Formula	Space group	System	Functional	Cubic forces at classical thermal displacements percent of harmonic	Four phonon percent of heat carrying phonons scattering	Tunnelling percent of conductivity
trigonal Na-Li-Ac-Bi compound NaLi2AcBi2	P-3m1, #164	at 600 K	r²SCAN+rVV10	29	23	4
Ca2CuCoN2	Pmmm	at 600 K	r2SCAN	25	19	4
α-osmium tetraphosphide	-	at 600 K	r2SCAN	16	4	2
tetragonal Ba4As2S	I-42d, #122	at 600 K	r²SCAN+rVV10	27	16	36
NaCl-type strontium sulfide	-	at 300 K	r²SCAN+rVV10	16	10	0.00
marcasite-type osmium diphosphide	-	at 300 K	r2SCAN	10	1	0.00
orthorhombic copper scandium zirconium sulfide CuScZrS4	Imma, #74	at 600 K	r2SCAN	28	14	12
rhombohedral ScNi2SbO6	R3, #146	at 600 K	r²SCAN+U	20	6	7